Simulation summary

compound & symmetry & method & electron effective mass [m_e] \\
\hline
C12H16Cl2N2Si & P-1 & r2SCAN+rVV10 & 9.70 \\